Simulation summary

| compound | symmetry | system | theory | V/N [Å^3/atom] |
|---|---|---|---|---|
| Y₂SiWO₈ | I4̄ | +1.5% uniaxial strain along [001] | PBEsol | 12 |
| Al₂GaIn₄P₇ | R3m | - | LDA | 23 |
| BiSbS₃ | Cm | - | PET-OMat-S+D3(BJ) (machine-learned potential) | 25 |
| Ti₂WZrC₄ | R3̄m | - | PBEsol | 11 |